LaBi<sub>2</sub>FeO<sub>6</sub> (R3), at p = 20 GPa by CHGNet 0.3.0 (machine-learned potential) => volume 12.9 Å³/atom
Pb2ZrTiO6 (Pmm2), -1% biaxial strain in the (001) plane by MACE-MPA-0 (machine-learned potential) (remark: doubtful: it relaxed to a cell whose proportions differ from the given one's by over 8%) => volume 14.9 Å³/atom
Ta<sub>5</sub>TiC<sub>6</sub> (Cmmm), +1.5% [100] uniaxial strain by PET-MAD-S 1.6 (machine-learned potential) => ΔE vs. the undeformed cell 4.299 meV/atom, uniaxial stress (tension positive) 8.166 GPa
ZrTi2SnS8, sheet, +4% biaxial strain in its plane by GFN1-xTB (tight binding) => ΔE vs. the undeformed cell 21.76 meV/atom, average in-plane stress (tensile positive) 2.269 N/m